First-principles data

## reaction of adsorbed HfBr$_2$ with adsorbed H to form adsorbed HfBr and HBr on the Si-terminated (210) surface of HfSi (lattice constants b < c < a)
harmonic transition-state theory on rev-vdW-DF2 results
remark: this method missed its lab check on barriers; the saddle is mainly another motion than the bond's breaking
log10 of the forward rate constant in s⁻¹ (200 °C, per site at unit coverages): -14.5
log10 of the forward rate constant in s⁻¹ (300 °C, per site at unit coverages): -9.5
log10 of the forward rate constant in s⁻¹ (400 °C, per site at unit coverages): -6.0
log10 of the backward rate constant in s⁻¹ (300 °C, per site at unit coverages): 11.7

## bare W(110), C atom (bonded to 3 H and N; C-N 1.46 Å; one of 4 alike) of intact adsorbed Sn(NMe2)4, coverage 0.88 per nm²
PBEsol ΔSCF on r²SCAN+rVV10 geometries results
remark: not checked against measurements; at best metastable, as a reacted form is lower
core-level C 1s binding-energy shift (relative to C bonded to 3 H and N in gaseous Sn(NMe2)4, after adding the adsorbate-free surface's work function): -0.88 eV